With PET-MAD-S 1.6 (machine-learned potential), we obtain for AuLiKFrTe₂ (space group P3m1) (remark: without LO-TO splitting) a maximum zone-center phonon frequency (no LO-TO splitting) of 324 cm⁻¹.
Calculations on SrAu2GeO4 (space group I222) with revPBE0 yield a calculated lowest direct bandgap of 2.961 eV and a median of the energy distribution of optical transitions of 7.793 eV.